Relaxed structures from a DFT study of HMe-amd adsorbed on Ni/Si-terminated NiSi(010) (axes b < a < c)

They can include metastable forms and reference structures, such as a clean host or a free molecule. Learned potentials proposed many of the starting structures, and made any amorphous part.

A slab (C4H10N2Ni40Si40), relaxed in rev-vdW-DF2 with the first 32 atoms held:
96
Lattice="11.2008 0 0 -5.6004 10.3126 0 0 0 25" pbc="T T F"
Ni 1.742 0.04 6
Ni 7.342 0.04 6
Si -0.473 0.931 6
Si 5.128 0.931 6
Ni 1.058 2.618 6
Ni 6.659 2.618 6
Si 3.273 3.509 6
Si 8.873 3.509 6
Ni 1.742 5.196 6
Ni 7.343 5.196 6
Si -0.473 6.087 6
Si 5.128 6.087 6
Ni 1.058 7.774 6
Ni 6.659 7.774 6
Si -2.328 8.666 6
Si 3.273 8.666 6
Si 2.328 1.647 7.682
Si 7.928 1.647 7.682
Ni -1.058 2.538 7.682
Ni 4.542 2.538 7.682
Si 0.473 4.225 7.682
Si 6.073 4.225 7.682
Ni -1.742 5.117 7.682
Ni 3.858 5.117 7.682
Si -3.273 6.803 7.682
Si 2.328 6.803 7.682
Ni -1.058 7.695 7.682
Ni 4.542 7.695 7.682
Si 0.473 9.382 7.682
Si 6.073 9.382 7.682
Ni -1.742 10.273 7.682
Ni 3.858 10.273 7.682
Ni 1.733 0.048 9.35
Si 5.157 0.938 9.316
Ni 1.036 2.627 9.34
Ni 6.662 2.631 9.345
Si 3.252 3.516 9.334
Si 8.855 3.527 9.347
Si 5.147 6.085 9.338
Ni 6.65 7.788 9.341
Si -2.359 8.666 9.33
Ni 7.366 0.044 9.36
Si -0.483 0.911 9.372
Ni 1.742 5.21 9.368
Ni 7.333 5.219 9.407
Si -0.464 6.1 9.351
Ni 1.076 7.789 9.392
Si 3.285 8.676 9.355
Si 7.945 1.614 11.041
Si 2.329 1.65 10.995
Ni -1.087 2.537 11.005
Ni 4.524 2.513 10.982
Si 0.419 4.223 11.014
Si 6.042 4.185 11.048
Ni 3.894 5.108 11.012
Ni -1.754 5.151 11.031
Si 2.401 6.815 11.048
Ni -1.086 7.721 10.992
Ni 4.559 7.672 11.014
Si 0.437 9.418 11.009
Ni -1.732 10.293 10.963
Si -3.294 6.872 11.092
Si 6.088 9.352 11.057
Ni 3.899 10.238 11.111
Ni 1.052 2.665 12.544
Ni 1.728 5.224 12.509
Ni 7.316 5.223 12.526
Ni 1.055 7.836 12.486
Ni 7.329 0.041 12.572
Ni 1.763 0.122 12.55
Ni 6.648 2.608 12.568
Si 3.167 3.469 12.576
Si 8.768 3.485 12.643
Si -0.378 6.103 12.615
Si 5.175 0.874 12.687
Si -0.403 0.974 12.668
Si 5.21 6.112 12.685
Ni 6.697 7.889 12.732
Si 3.237 8.599 12.75
Si -2.345 8.724 12.655
N 4.285 6.431 14.164
C 4.176 7.862 14.372
N 5.597 8.412 14.413
H 5.54 9.444 14.367
H 4.278 4.477 14.9
C 4.106 5.5 15.27
H 2.321 7.904 15.48
H 6.576 6.967 15.611
C 6.374 8.046 15.623
C 3.358 8.251 15.6
H -3.866 8.574 15.582
H 3.077 5.536 15.667
H 3.332 9.347 15.697
H 4.811 5.667 16.105
H 3.753 7.826 16.535
H 5.853 8.318 16.555

A slab (C4H10N2Ni40Si40), relaxed in rev-vdW-DF2 with the first 32 atoms held:
96
Lattice="11.2008 0 0 -5.6004 10.3126 0 0 0 25" pbc="T T F"
Ni 1.742 0.04 6
Ni 7.342 0.04 6
Si -0.473 0.931 6
Si 5.128 0.931 6
Ni 1.058 2.618 6
Ni 6.659 2.618 6
Si 3.273 3.509 6
Si 8.873 3.509 6
Ni 1.742 5.196 6
Ni 7.343 5.196 6
Si -0.473 6.087 6
Si 5.128 6.087 6
Ni 1.058 7.774 6
Ni 6.659 7.774 6
Si -2.328 8.666 6
Si 3.273 8.666 6
Si 2.328 1.647 7.682
Si 7.928 1.647 7.682
Ni -1.058 2.538 7.682
Ni 4.542 2.538 7.682
Si 0.473 4.225 7.682
Si 6.073 4.225 7.682
Ni -1.742 5.117 7.682
Ni 3.858 5.117 7.682
Si -3.273 6.803 7.682
Si 2.328 6.803 7.682
Ni -1.058 7.695 7.682
Ni 4.542 7.695 7.682
Si 0.473 9.382 7.682
Si 6.073 9.382 7.682
Ni -1.742 10.273 7.682
Ni 3.858 10.273 7.682
Ni 1.039 2.614 9.328
Si 3.227 3.508 9.314
Si 8.855 3.523 9.33
Si 5.158 6.123 9.31
Ni 6.671 7.796 9.339
Ni 1.741 0.043 9.396
Ni 7.339 0.045 9.377
Si -0.478 0.902 9.367
Si 5.143 0.908 9.351
Ni 6.667 2.618 9.384
Ni 1.725 5.215 9.366
Ni 7.364 5.215 9.361
Si -0.488 6.094 9.373
Ni 1.035 7.79 9.359
Si -2.308 8.66 9.378
Si 3.275 8.707 9.355
Ni 4.533 2.531 10.936
Ni 3.867 5.148 10.902
Si 2.358 1.7 11.035
Ni -1.073 2.531 10.957
Si 0.495 4.169 11.034
Si 5.999 4.263 10.969
Si 2.351 6.848 10.993
Ni 4.515 7.718 11.007
Si 6.067 9.35 11.039
Ni -1.745 10.267 11.044
Si 7.955 1.623 11.075
Ni -1.712 5.112 11.087
Si -3.276 6.796 11.051
Ni -1.108 7.658 11.124
Si 0.438 9.331 11.062
Ni 3.908 10.289 11.154
Ni 1.711 0.119 12.519
Ni 6.588 2.682 12.474
Ni 1.877 5.235 12.478
Ni 7.233 5.239 12.527
Ni 7.312 0.038 12.574
Si 5.2 0.914 12.645
Si 8.731 3.528 12.589
Ni 1.043 7.725 12.597
Ni 6.608 7.776 12.581
Si -0.343 1.126 12.691
Ni 1.217 2.74 12.67
Si 3.362 3.54 12.651
Si -0.291 5.871 12.706
Si 5.088 6.046 12.681
Si 3.156 8.598 12.695
Si -2.486 8.671 12.69
N -0.341 2.353 14.103
C -1.412 3.366 14.237
N -0.759 4.774 14.421
H 0.2 4.612 14.77
H -2.464 5.922 14.922
H 1.104 1.238 15.143
H 8.458 2.011 15.218
C -1.47 5.702 15.34
C 0.267 1.909 15.378
C 8.84 3.03 15.389
H 7.967 3.697 15.396
H -0.898 6.64 15.386
H 0.672 2.767 15.944
H -0.449 1.366 16.016
H -1.573 5.283 16.349
H 9.319 3.06 16.38

A slab (C4H10N2Ni40Si40), relaxed in rev-vdW-DF2 with the first 32 atoms held:
96
Lattice="11.2008 0 0 -5.6004 10.3126 0 0 0 25" pbc="T T F"
Ni 1.742 0.04 6
Ni 7.342 0.04 6
Si -0.473 0.931 6
Si 5.128 0.931 6
Ni 1.058 2.618 6
Ni 6.659 2.618 6
Si 3.273 3.509 6
Si 8.873 3.509 6
Ni 1.742 5.196 6
Ni 7.343 5.196 6
Si -0.473 6.087 6
Si 5.128 6.087 6
Ni 1.058 7.774 6
Ni 6.659 7.774 6
Si -2.328 8.666 6
Si 3.273 8.666 6
Si 2.328 1.647 7.682
Si 7.928 1.647 7.682
Ni -1.058 2.538 7.682
Ni 4.542 2.538 7.682
Si 0.473 4.225 7.682
Si 6.073 4.225 7.682
Ni -1.742 5.117 7.682
Ni 3.858 5.117 7.682
Si -3.273 6.803 7.682
Si 2.328 6.803 7.682
Ni -1.058 7.695 7.682
Ni 4.542 7.695 7.682
Si 0.473 9.382 7.682
Si 6.073 9.382 7.682
Ni -1.742 10.273 7.682
Ni 3.858 10.273 7.682
Ni 7.373 0.048 9.332
Si 5.189 0.939 9.3
Si 3.244 3.538 9.31
Ni 7.364 5.194 9.34
Si -2.359 8.656 9.329
Ni 1.722 0.051 9.367
Si -0.489 0.944 9.362
Ni 1.029 2.63 9.356
Ni 6.687 2.633 9.368
Si 8.891 3.482 9.386
Ni 1.734 5.21 9.362
Si -0.458 6.093 9.351
Si 5.135 6.105 9.354
Ni 1.077 7.796 9.405
Ni 6.648 7.786 9.365
Si 3.281 8.665 9.362
Ni 4.537 2.566 10.915
Ni -1.725 10.292 10.889
Si 2.376 1.689 10.97
Si 0.44 4.174 11.047
Si 6.069 4.248 11.008
Ni -1.728 5.101 11.025
Ni 3.888 5.113 11.018
Si -3.235 6.788 11.02
Ni -1.059 7.713 10.992
Si 0.45 9.462 11.041
Si 7.872 1.558 11.117
Ni -1.114 2.49 11.147
Si 2.368 6.781 11.058
Ni 4.522 7.714 11.081
Si 6.06 9.381 11.054
Ni 3.871 10.268 11.054
Ni 1.849 0.106 12.466
Ni 1.76 5.172 12.545
Ni 1.049 7.829 12.482
Ni 6.705 7.804 12.543
Si 4.989 0.985 12.65
Ni 1.1 2.603 12.554
Ni 6.562 2.672 12.554
Ni 7.332 5.241 12.576
Si -0.354 6.071 12.61
Si 5.221 6.084 12.649
Si -2.37 8.654 12.629
Si -0.367 0.829 12.739
Si 3.252 3.426 12.685
Si 8.718 3.496 12.662
Si 3.156 8.755 12.679
Ni 7.117 0.117 12.769
N 10.3 0.188 14.291
C 3.662 9.508 14.441
N 2.302 10.208 14.653
H 1.662 9.487 15.01
H 0.631 1.314 15.174
H 8.557 1.819 15.211
H 4.876 7.975 15.37
C -0.054 0.498 15.45
H 3.129 7.731 15.548
C 3.922 8.494 15.547
C 7.899 1.03 15.596
H 6.879 1.432 15.654
H -5.035 9.95 15.755
H 10.557 0.837 16.318
H 3.961 8.955 16.548
H 8.232 0.729 16.605

A slab (C4H10N2Ni40Si40), relaxed in rev-vdW-DF2 with the first 32 atoms held:
96
Lattice="11.2008 0 0 -5.6004 10.3126 0 0 0 25" pbc="T T F"
Ni 1.742 0.04 6
Ni 7.342 0.04 6
Si -0.473 0.931 6
Si 5.128 0.931 6
Ni 1.058 2.618 6
Ni 6.659 2.618 6
Si 3.273 3.509 6
Si 8.873 3.509 6
Ni 1.742 5.196 6
Ni 7.343 5.196 6
Si -0.473 6.087 6
Si 5.128 6.087 6
Ni 1.058 7.774 6
Ni 6.659 7.774 6
Si -2.328 8.666 6
Si 3.273 8.666 6
Si 2.328 1.647 7.682
Si 7.928 1.647 7.682
Ni -1.058 2.538 7.682
Ni 4.542 2.538 7.682
Si 0.473 4.225 7.682
Si 6.073 4.225 7.682
Ni -1.742 5.117 7.682
Ni 3.858 5.117 7.682
Si -3.273 6.803 7.682
Si 2.328 6.803 7.682
Ni -1.058 7.695 7.682
Ni 4.542 7.695 7.682
Si 0.473 9.382 7.682
Si 6.073 9.382 7.682
Ni -1.742 10.273 7.682
Ni 3.858 10.273 7.682
Si -0.476 0.936 9.345
Ni 1.05 2.621 9.333
Ni 6.651 2.627 9.343
Si 3.253 3.531 9.337
Si 8.859 3.515 9.346
Si -0.47 6.083 9.346
Si 5.146 6.107 9.347
Ni 1.044 7.787 9.346
Si 3.255 8.678 9.335
Ni 1.751 0.039 9.368
Ni 7.337 0.047 9.365
Si 5.139 0.911 9.355
Ni 1.73 5.219 9.404
Ni 7.356 5.211 9.358
Ni 6.677 7.791 9.401
Si -2.323 8.668 9.353
Si 2.361 1.636 11.01
Si 7.909 1.65 11.042
Ni -1.099 2.525 11.018
Ni 4.535 2.542 10.966
Si 0.448 4.158 11.027
Si 6.049 4.228 11.013
Ni 3.882 5.151 11.007
Ni -1.068 7.675 11.034
Ni 4.517 7.723 11.011
Si 6.02 9.419 11.023
Ni 3.848 10.291 11.027
Ni -1.716 5.106 11.054
Si -3.228 6.788 11.073
Si 2.331 6.875 11.059
Si 0.488 9.338 11.072
Ni -1.705 10.253 11.066
Ni 1.796 5.193 12.446
Ni 1.718 0.085 12.538
Ni 6.671 7.851 12.513
Ni 7.326 0.098 12.598
Si 5.192 0.95 12.648
Ni 1.087 2.616 12.561
Ni 6.622 2.67 12.575
Si 3.23 3.464 12.637
Ni 7.314 5.216 12.567
Si -0.29 6.051 12.602
Si 5.227 6.108 12.624
Si -0.422 0.92 12.699
Si 8.752 3.474 12.659
Ni 1.034 7.83 12.743
Si -2.357 8.693 12.706
Si 3.178 8.67 12.668
N -1.464 8.529 14.222
N -0.818 6.208 14.398
C -0.284 7.733 14.355
H -1.844 6.237 14.522
H -0.664 4.253 15.162
H 0.859 5.176 15.158
H -3.061 9.515 15.154
C -0.221 5.243 15.348
C -2.131 8.999 15.441
H 0.851 9.093 15.544
H 1.457 7.434 15.617
C 0.543 8.039 15.592
H -1.504 9.719 15.992
H -2.406 8.173 16.123
H -0.412 5.552 16.384
H -0.01 7.88 16.536

A slab (C4H10N2Ni40Si40), relaxed in rev-vdW-DF2 with the first 32 atoms held:
96
Lattice="11.2008 0 0 -5.6004 10.3126 0 0 0 25" pbc="T T F"
Ni 1.742 0.04 6
Ni 7.342 0.04 6
Si -0.473 0.931 6
Si 5.128 0.931 6
Ni 1.058 2.618 6
Ni 6.659 2.618 6
Si 3.273 3.509 6
Si 8.873 3.509 6
Ni 1.742 5.196 6
Ni 7.343 5.196 6
Si -0.473 6.087 6
Si 5.128 6.087 6
Ni 1.058 7.774 6
Ni 6.659 7.774 6
Si -2.328 8.666 6
Si 3.273 8.666 6
Si 2.328 1.647 7.682
Si 7.928 1.647 7.682
Ni -1.058 2.538 7.682
Ni 4.542 2.538 7.682
Si 0.473 4.225 7.682
Si 6.073 4.225 7.682
Ni -1.742 5.117 7.682
Ni 3.858 5.117 7.682
Si -3.273 6.803 7.682
Si 2.328 6.803 7.682
Ni -1.058 7.695 7.682
Ni 4.542 7.695 7.682
Si 0.473 9.382 7.682
Si 6.073 9.382 7.682
Ni -1.742 10.273 7.682
Ni 3.858 10.273 7.682
Si -0.456 0.95 9.347
Ni 6.642 2.63 9.348
Si 8.853 3.52 9.333
Si -0.47 6.088 9.339
Ni 1.052 7.777 9.332
Ni 6.648 7.783 9.343
Si -2.343 8.677 9.343
Si 3.252 8.687 9.338
Ni 1.755 0.056 9.363
Ni 7.33 0.062 9.4
Si 5.126 0.927 9.353
Ni 1.077 2.635 9.399
Si 3.281 3.514 9.356
Ni 1.753 5.196 9.369
Ni 7.335 5.203 9.361
Si 5.134 6.069 9.359
Ni 4.53 2.521 11.044
Ni -1.081 2.565 11.005
Si 0.421 4.263 11.023
Ni -1.749 5.132 11.022
Si -3.289 6.8 11.031
Si 2.353 6.794 11.02
Ni -1.091 7.678 10.995
Ni 4.53 7.7 10.975
Si 0.451 9.318 11.025
Si 6.043 9.383 11.012
Ni 3.878 10.306 11.009
Si 2.372 1.637 11.067
Si 7.929 1.716 11.059
Si 6.087 4.186 11.071
Ni 3.892 5.099 11.074
Ni -1.716 10.264 11.074
Ni 7.383 0.042 12.458
Ni 1.07 2.695 12.51
Ni 1.712 5.24 12.545
Ni 1.72 0.054 12.55
Si 5.288 0.895 12.622
Si -0.374 0.952 12.625
Ni 7.333 5.255 12.595
Si 5.201 6.112 12.643
Ni 1.075 7.78 12.571
Ni 6.635 7.825 12.569
Si -2.432 8.609 12.64
Si 3.219 8.626 12.644
Ni 6.637 2.678 12.739
Si 3.245 3.533 12.718
Si 8.783 3.51 12.661
Si -0.431 6.078 12.7
N 4.151 3.399 14.231
C 5.355 2.645 14.373
N 4.947 1.111 14.485
H 2.856 1.234 14.77
H 5.757 0.627 14.901
H 2.673 4.621 15.072
C 3.729 0.773 15.254
H -2.001 9.996 15.254
C 3.605 4.122 15.384
H 7.102 2.385 15.62
C 6.183 2.988 15.604
H 6.49 4.042 15.566
H 4.296 4.909 15.733
H 3.362 3.461 16.233
H 3.821 1.136 16.289
H 5.634 2.818 16.55
